Formula	Symmetry	Functional	Result
NiIrSn2	Pmma	r2SCAN	occupation n_3d per Ni atom 8.9; band center ε_3d − EF of occupied Ni states -1.90 eV; occupation n_5d per Ir atom 8.2; band center ε_5d − EF of occupied Ir states -2.65 eV; occupation n_5s per Sn atom 1.5; band center ε_5s − EF of occupied Sn states -7.60 eV
Pd2SnTe3	P-3m1	r2SCAN+rVV10	occupation n_4d per Pd atom 9.2; band center ε_4d − EF of occupied Pd states -3.73 eV; occupation n_5s per Sn atom 1.7; band center ε_5s − EF of occupied Sn states -6.91 eV; occupation n_5p per Sn atom 2.2; band center ε_5p − EF of occupied Sn states -3.34 eV
ZrTi₂Al	Amm2	r2SCAN	occupation n_4d per Zr atom 3.3; band center ε_4d − EF of occupied Zr states -1.58 eV; occupation n_3d per Ti atom 2.9; band center ε_3d − EF of occupied Ti states -1.14 eV; occupation n_3p per Al atom 2.5; band center ε_3p − EF of occupied Al states -2.30 eV
La2AsS	R-3m	r2SCAN+rVV10	occupation n_5d per La atom 2.0; occupation n_4f per La atom 0.2; band center ε_4f − EF of occupied La states -2.38 eV; occupation n_4s per As atom 1.4; band center ε_4s − EF of occupied As states -10.50 eV; occupation n_4p per As atom 3.7
LaGaN	R3̄m	r2SCAN	occupation n_5d per La atom 1.6; band center ε_5d − EF of occupied La states -3.52 eV; occupation n_4f per La atom 0.2; band center ε_4f − EF of occupied La states -2.75 eV; occupation n_4s per Ga atom 0.9; band center ε_4s − EF of occupied Ga states -7.18 eV
Fe4Co	Fmmm	r2SCAN	occupation n_3d per Fe atom 6.8; band center ε_3d − EF of occupied Fe states -2.42 eV; occupation n_3d per Co atom 7.7; band center ε_3d − EF of occupied Co states -2.97 eV
Tl₂Sc₂HfTe₆	C2/m	r2SCAN+rVV10	occupation n_6s per Tl atom 1.9; thallium 6s band centre (filled states only, valence band top at zero) -5.30 eV; occupation n_6p per Tl atom 1.1; occupation n_3d per Sc atom 1.7; scandium 3d band centre (filled states only, valence band top at zero) -2.46 eV; occupation n_5d per Hf atom 2.7
RuBi4I2	I4/m	r2SCAN+rVV10	occupation n_5p per I atom 5.3; iodine 5p band centre (filled states only, valence band top at zero) -2.33 eV
ZnRu₂O₆	P4₂/mnm	r2SCAN	occupation n_3d per Zn atom 9.9; zinc 3d band centre (filled states only, valence band top at zero) -5.18 eV; occupation n_4d per Ru atom 5.6; ruthenium 4d band centre (filled states only, valence band top at zero) -4.38 eV; occupation n_2p per O atom 4.9; oxygen 2p band centre (filled states only, valence band top at zero) -3.87 eV
AgGe2AsS6	C2/c	r2SCAN	occupation n_4d per Ag atom 9.8; silver 4d band centre (filled states only, valence band top at zero) -3.22 eV; occupation n_4s per Ge atom 1.2; germanium 4s band centre (filled states only, valence band top at zero) -10.43 eV; occupation n_4p per Ge atom 2.1; occupation n_4s per As atom 1.9
Tl2PbNb2O7	C2/m	r2SCAN+rVV10	occupation n_6p per Pb atom 0.8; lead 6p band centre (filled states only, valence band top at zero) -3.77 eV; occupation n_4d per Nb atom 2.5; niobium 4d band centre (filled states only, valence band top at zero) -4.36 eV; occupation n_2p per O atom 4.9; oxygen 2p band centre (filled states only, valence band top at zero) -2.81 eV
FrCuO	Cmcm	r2SCAN+rVV10	occupation n_3d per Cu atom 9.6; copper 3d band centre (filled states only, valence band top at zero) -2.40 eV; occupation n_2p per O atom 5.2; oxygen 2p band centre (filled states only, valence band top at zero) -3.72 eV
K₂GeTe₄	P2₁/c	r2SCAN+rVV10	occupation n_3p per K atom 6.0; potassium 3p band centre (filled states only, valence band top at zero) -13.69 eV; occupation n_4s per Ge atom 1.4; germanium 4s band centre (filled states only, valence band top at zero) -9.00 eV; occupation n_4p per Ge atom 2.5; occupation n_5s per Te atom 1.8
K₂CoBr₂F₂	C2/m	r2SCAN+U	occupation n_2p per F atom 5.8; fluorine 2p band centre (filled states only, valence band top at zero) -2.96 eV
Sc₂Cu₄Ga₃	Cmce	r2SCAN	occupation n_3d per Sc atom 1.8; band center ε_3d − EF of occupied Sc states -1.93 eV; occupation n_3d per Cu atom 9.7; band center ε_3d − EF of occupied Cu states -3.56 eV; occupation n_4s per Ga atom 1.2; band center ε_4s − EF of occupied Ga states -7.01 eV
Sr₃Zn₄In₂	C2/m	r2SCAN	occupation n_3d per Zn atom 10; band center ε_3d − EF of occupied Zn states -7.22 eV; occupation n_5s per In atom 1.6; band center ε_5s − EF of occupied In states -5.26 eV; occupation n_5p per In atom 3.4; band center ε_5p − EF of occupied In states -1.55 eV